Compound	Symmetry	Case	Theory	Density of states within about 0.2 eV of the Fermi level [states/eV per atom]
TaPt2SSe5	P3m1	-1.6% biaxial strain in the (0001) plane	LDA	0.259
AuAgIn2O4	P-6m2, no. 187	P = 4 GPa	PBEsol	0.137